First-principles data

crystal & space group & case & functional & largest shift of a host atom [Å] \\
\hline
PbGe & No. 216 & neutral point defect H_i, 32-atom supercell & PBE & 0.524 \\
SbFeO3 & No. 160 & neutral point defect Sb_Fe, 30-atom supercell & PBE & 0.717 \\
ordered In0.5Ga0.5Te & No. 166 & neutral point defect In_i, 28-atom supercell & PBEsol & 2.833 \\
ordered Mg0.5Zn0.5O & No. 166 & neutral point defect Li_i, 28-atom supercell & PBE & 0.346 \\
In4GaAlP6 & No. 1 & neutral point defect H_i, 36-atom supercell & PBEsol & 0.500 \\
GaAl3As4 & Amm2 & neutral F interstitial, 32-atom cell & PBEsol & 0.333 \\
stishovite (SiO2) & P42/mnm & neutral O interstitial, 24-atom cell & PBEsol & 0.583 \\
ordered InAs0.8Sb0.2 & No. 8 & neutral point defect Sb_i, 30-atom supercell & PBEsol & 2.317 \\
ordered Zr0.5Ti0.5SSe & No. 164 & neutral point defect H_i, 24-atom supercell & PBE+D3(BJ) & 0.098 \\
scheelite LuVO4 & - & neutral point defect H_i, 24-atom supercell & PBE & 0.272 \\
ScAl2N3 & Immm & neutral H interstitial, 30-atom cell & r2SCAN & 0.301 \\
YCdInO4 & R3m & neutral O interstitial, 28-atom cell & LDA & 1.826 \\